Calculated properties

Calculations on wurtzite AlN with Mg on 4.17% of the cation sites and Hf on 4.17% of the cation sites (stress-free, one quasi-random Al44Mg2Hf2N48 cell) with r²SCAN+rVV10 (remark: this method missed its lab check) yield a high-frequency dielectric constant perpendicular to the c axis of 4.33 and an extraordinary component of the high-frequency dielectric tensor, E ∥ c of 4.54. With GGA-PBEsol, we obtain for Mg and Si co-doped wurtzite AlN (8.33% and 8.33% of cation sites, respectively) ((0001) film, biaxial strain ε = 0%, one quasi-random cation arrangement in an Al$_{40}$Mg$_4$Si$_4$N$_{48}$ cell) (remark: the same calculation in r2SCAN+rVV10 missed its lab check) a high-frequency dielectric constant perpendicular to the c axis of 4.58 and an extraordinary component of the high-frequency dielectric tensor, E ∥ c of 4.82. With r²SCAN+rVV10, we obtain for wurtzite GaN with Li on 16.7% of the cation sites and Nb on 16.7% of the cation sites (stress-free, one quasi-random Ga32Li8Nb8N48 cell) (remark: this method missed its lab check; the gap is narrow, which makes responses unsure) a high-frequency dielectric constant perpendicular to the c axis of 6.77 and an extraordinary component of the high-frequency dielectric tensor, E ∥ c of 7.27. With r²SCAN+rVV10, we obtain for Sc-doped wurtzite AlN with Sc on 25% of cation sites ((0001) film, biaxial strain ε = -1%, one quasi-random cation arrangement in an Al$_{36}$Sc$_{12}$N$_{48}$ cell) (remark: this method missed its lab check) a high-frequency dielectric constant perpendicular to the c axis of 4.77 and an extraordinary component of the high-frequency dielectric tensor, E ∥ c of 4.99. With r²SCAN+rVV10, we obtain for Y-doped wurtzite Al$_{0.67}$Sc$_{0.33}$N with Y on 4.17% of cation sites (σ = 0, single SQS configuration, Al$_{30}$Sc$_{16}$Y$_2$N$_{48}$) (remark: this method missed its lab check) a high-frequency dielectric constant perpendicular to the c axis of 5.09 and an extraordinary component of the high-frequency dielectric tensor, E ∥ c of 5.31. Calculations on Lu-doped wurtzite GaN with Lu on 16.7% of cation sites ((0001) film, biaxial strain ε = +1%, one quasi-random cation arrangement in a Ga$_{40}$Lu$_8$N$_{48}$ cell) with LDA (remark: the same calculation in r2SCAN+rVV10 missed its lab check) yield a high-frequency dielectric constant perpendicular to the c axis of 6.05 and an extraordinary component of the high-frequency dielectric tensor, E ∥ c of 6.16. Calculations on B-doped wurtzite GaN with B on 6.25% of cation sites (σ = 0, single SQS configuration, Ga$_{45}$B$_3$N$_{48}$) with r²SCAN (remark: the same calculation in r2SCAN+rVV10 missed its lab check) yield a high-frequency dielectric constant perpendicular to the c axis of 5.37 and an extraordinary component of the high-frequency dielectric tensor, E ∥ c of 5.54. Calculations on wurtzite Al$_{0.75}$Sc$_{0.25}$N alloyed with Zn at 8.33% of the metal sites and O at 8.33% of the non-metal sites (σ = 0, single SQS configuration, Al$_{32}$Sc$_{12}$Zn$_4$N$_{44}$O$_4$) with HSE (remark: the same calculation in r2SCAN+rVV10 missed its lab check) yield a high-frequency dielectric constant perpendicular to the c axis of 4.57 and an extraordinary component of the high-frequency dielectric tensor, E ∥ c of 4.75. Calculations on In and Y co-doped wurtzite AlN (16.7% and 16.7% of cation sites, respectively) (σ = 0, single SQS configuration, Al$_{32}$In$_8$Y$_8$N$_{48}$) with HSE (remark: the same calculation in r2SCAN+rVV10 missed its lab check) yield a high-frequency dielectric constant perpendicular to the c axis of 4.88 and an extraordinary component of the high-frequency dielectric tensor, E ∥ c of 5.03. Calculations on Be-doped wurtzite ZnO with Be on 4.17% of cation sites (σ = 0, single SQS configuration, Zn$_{46}$Be$_2$O$_{48}$) with r²SCAN+rVV10 (remark: this method missed its lab check) yield a high-frequency dielectric constant perpendicular to the c axis of 4.27 and an extraordinary component of the high-frequency dielectric tensor, E ∥ c of 4.35. Calculations on wurtzite AlN alloyed with Hf at 8.33% of the metal sites and C at 8.33% of the non-metal sites (σ = 0, single SQS configuration, Al$_{44}$Hf$_4$C$_4$N$_{44}$) with r²SCAN+rVV10 (remark: this method missed its lab check) yield a high-frequency dielectric constant perpendicular to the c axis of 4.67 and an extraordinary component of the high-frequency dielectric tensor, E ∥ c of 5.02. Calculations on Al$_{0.75}$Sc$_{0.25}$N (wurtzite), Hf content 6.25% of cation sites, compensating cation vacancies 2.08% of cation sites ((0001) film, biaxial strain ε = -2%, one quasi-random cation arrangement in an Al$_{32}$Sc$_{12}$Hf$_3$N$_{48}$ cell) with GGA-PBEsol (remark: the same calculation in r2SCAN+rVV10 missed its lab check) yield a high-frequency dielectric constant perpendicular to the c axis of 5.41 and an extraordinary component of the high-frequency dielectric tensor, E ∥ c of 5.75.